First-principles data

- Ca4Rh7Bi6 (Im-3m, #229): r²SCAN magnetic moment 0.00 μB/atom
- BaAg2Zn3 (Cmcm, #63): r²SCAN magnetic moment 0.00 μB/atom
- Hf3ZrO (R3, #146): r²SCAN magnetic moment 0.00 μB/atom
- Gd7LuV8F48 (Fm-3m): r2SCAN+U (remark: the magnetic order is undecided) magnetic moment 0.52 μB/atom